Computed values

Formula	Space group	Case	Theory	Result	experiment
Ba₂Sr₃(BO₃)₃Cl	C222₁, No. 20	-	r2SCAN	ρ 4.40 g cm⁻³; decomposition energy ΔE_d (compound minus competing phases) 14 meV per atom	-
Ni₂B (dinickel boride)	Fddd, No. 70	-	r2SCAN	ρ 8.31 g cm⁻³; decomposition energy ΔE_d (compound minus competing phases) 24 meV per atom; cohesive energy of the solid 5.43 eV atom⁻¹; DOS at the Fermi level 0.62 per eV per atom	Ni2B (CuAl2 type, I4/mcm): density 7.9 g/cm³
ZnAl₂SiN₄	P2₁, No. 4	spin-paired calculation	r2SCAN	atomic volume 10.3 Å³ per atom	-
CuZnNiO₃	P1̄, No. 2	-	r2SCAN+U	total magnetic moment per atom 0.00 μB/atom	-
FeRu₂RhAl₅	Cmcm, No. 63	-	r2SCAN	total magnetic moment per atom 0.00 μB/atom	-
fluorite-type cobalt disilicide	-	-	r2SCAN	elastic shear modulus 80 GPa; E-modulus 212 GPa	Young's modulus 160 GPa
LuMn2Al4	I4/mmm	-	r2SCAN	elastic shear modulus 68 GPa; E-modulus 161 GPa	-
La₅Ti₄OsO₁₈	R3, No. 146	-	r2SCAN+U	formation energy -3.34 eV atom⁻¹	-
Fe2SiO3Se	Cmcm	-	r2SCAN+rVV10	atomic volume 15.5 Å³ per atom	-
YCuO2	P4/mmm	-	r2SCAN	K_0 164 GPa	-
RbNa₃TiS₄	P4̄3m, No. 215	-	HSEsol	computed VBM–CBM gap 3.79 eV	-
Cu₃IrO₅	P6₃/mmc, No. 194	-	r2SCAN	formation energy -0.50 eV atom⁻¹	-
K2RuO2	P-42m	-	r2SCAN	formation energy -1.18 eV atom⁻¹	-
Fe₇Co₃Al₁₀(001) surface	P2/m, No. 10	-	r2SCAN	work function Φ 4.30 eV	-
MoCu₃	P4/mmm, No. 123	-	r2SCAN	total magnetic moment per atom 0.00 μB/atom	-
Cs₉MgI₁₁	P6₃, No. 173	-	HSE06	computed direct gap E_g^dir 2.73 eV	-